Simulation summary

Mg2Hg4MnZnTe8 in I-42m by DFT (r2SCAN) => formation energy per atom -0.50 eV/atom
CsBrF$_{6}$ in R$\bar{3}$m, rhombohedral by PBEsol+D3 (remark: doubtful: it includes the strain energy of another functional's geometry) => formation energy per atom -1.74 eV/atom
RhLaGe in I4$_{1}$md, tetragonal by DFT (PBEsol) => average DOS within approximately ±0.2 eV of the Fermi level 0.625 states/eV per atom, Hill-averaged shear modulus G$_{H}$ 17.99 GPa, E$_{VRH}$ 51.07 GPa, C11 140.1 GPa, C12 66.06 GPa, C13 100.1 GPa
(101)-oriented Au$_{4}$RhY$_{5}$ surface in P4/mmm, tetragonal, 10.3 Å thick film by DFT (r2SCAN) => specific surface energy 1.32 J/m2
Al$_{4}$CuRh$_{5}$ in P4/mmm, tetragonal, neutral aluminum antisite on the copper site, 40 atoms per supercell by DFT (PBEsol) => average DOS within approximately ±0.4 eV of the Fermi level 0.298 states/eV per atom
SnCdK$_{2}$ in Cmcm, orthorhombic, neutral copper at an interstitial site, 32 atoms per supercell, pure elements as reference by hybrid DFT (HSE06) (remark: doubtful: it includes the strain energy of another functional's geometry) => E$_{form}$ 1.29 eV
VFeSb in P63/mmc, neutral V-on-Fe antisite, 36-atom cell, from the pure elements by DFT (PBEsol) (remark: doubtful) => E$_{form}$ 0.21 eV
Ga$_{2}$PtZr$_{2}$ in P4/mbm, tetragonal, neutral zirconium antisite on the gallium site, 30 atoms per supercell by DFT (r2SCAN) => average DOS within approximately ±0.4 eV of the Fermi level 0.451 states/eV per atom
L12 Rh$_{3}$Ta, substitutional lead impurity at the tantalum site, 1/8 substitution by HSE12 => average DOS within approximately ±0.4 eV of the Fermi level 0.327 states/eV per atom
TlGeF$_{2}$Br in P2$_{1}$/m, monoclinic, two-dimensional crystal, number of layers: 2 by r2SCAN+rVV10 => ionization potential (IP) 6.06 eV
InPd$_{3}$ in Pm$\bar{3}$m, cubic, substitutional platinum impurity at the indium site, 12.5% Pt-doped by DFT (PBEsol) => average DOS within approximately ±0.4 eV of the Fermi level 0.830 states/eV per atom
ordered InTe$_{0.5}$S$_{0.5}$, substitutional phosphorus impurity at the sulfur site in a sheet, 1/9 substitution by r2SCAN+rVV10 => total magnetic moment per cell 1 μ_B, largest local spin magnetic moment μ$_{spin}$ 0.396 μ_B